Simulation summary

When TaVC (P3m1, no. 156) is calculated with r2SCAN, the net magnetic moment μ is 0.00 μB/atom.

We ran r2SCAN on InAlO$_{2}$ (R$\bar{3}$m, no. 166) and found that its net magnetic moment μ is 0.00 μB/atom.

We ran r2SCAN on Pt2Si (P-62m) and found that its net magnetic moment μ is 0.00 μB/atom.

When Hg$_{5}$Al$_{2}$Te$_{8}$ (I$\bar{4}$m2, no. 119) is calculated with r2SCAN+rVV10, the net magnetic moment μ is 0.00 μB/atom.

When HfZrSi (Fmmm, no. 69) is calculated with r2SCAN, the net magnetic moment μ is 0.00 μB/atom.

When Rb4Ge9 (I4mm) is calculated with r2SCAN, the net magnetic moment μ is 0.00 μB/atom.

We ran r2SCAN on Ga4Ti3O12 (C2/m) and found that its net magnetic moment μ is 0.00 μB/atom.

When Co$_{3}$Ni$_{5}$ (P2/m, no. 10) is calculated with r2SCAN, the net magnetic moment μ is 1.15 μB/atom.

When Y2ScAlO6 (P42) is calculated with r2SCAN, the net magnetic moment μ is 0.00 μB/atom.

When Zn$_{8}$TeSe$_{2}$S$_{5}$ (P$\bar{4}$2m, no. 111) is calculated with r2SCAN, the net magnetic moment μ is 0.00 μB/atom.

When D022-type Ni$_{3}$Al is calculated with r2SCAN (remark: the magnetic order is undecided), the net magnetic moment μ is 0.20 μB/atom. Measurements on Ni3Al (L12, Pm-3m) find a saturation moment per atom of 0.0575 μB.

We ran r2SCAN on CsZr$_{2}$N$_{3}$ (I4/mmm, no. 139) and found that its net magnetic moment μ is 0.00 μB/atom.

When YHfZr$_{7}$Al$_{3}$ (P2$_{1}$/m, no. 11) is calculated with r2SCAN, the net magnetic moment μ is 0.00 μB/atom.

We ran r2SCAN on Sr$_{2}$NF (I4$_{1}$/amd, no. 141) and found that its net magnetic moment μ is 0.00 μB/atom.

We ran r2SCAN on Sc2NbMoC3H (R3m) and found that its net magnetic moment μ is 0.00 μB/atom.

We ran r2SCAN on FeNi$_{3}$Si$_{8}$ (Pm$\bar{3}$m, no. 221) and found that its net magnetic moment μ is 0.00 μB/atom.

We ran r2SCAN on Ca4Bi2O9 (P63/m) and found that its net magnetic moment μ is 0.00 μB/atom.

We ran r2SCAN on Ruddlesden-Popper SrLa$_{2}$Al$_{2}$O$_{7}$ and found that its net magnetic moment μ is 0.00 μB/atom.

When trirutile-type Al$_{2}$TeO$_{6}$ is calculated with r2SCAN, the net magnetic moment μ is 0.00 μB/atom.

We ran r2SCAN on RbC9 (C2/m) and found that its net magnetic moment μ is 0.00 μB/atom.

We ran r2SCAN on ScTi$_{14}$Re$_{5}$OsB$_{18}$ (Amm2, no. 38) and found that its net magnetic moment μ is 0.00 μB/atom.

We ran r2SCAN on Co$_{3}$Si$_{5}$P (P$\bar{3}$m1, no. 164) and found that its net magnetic moment μ is 0.00 μB/atom.

When TaCoSi (Pnma) is calculated with PBEsol, the net magnetic moment μ is 0.00 μB/atom.

When Ti6SnN3 (P63/mmc) is calculated with r2SCAN, the net magnetic moment μ is 0.00 μB/atom.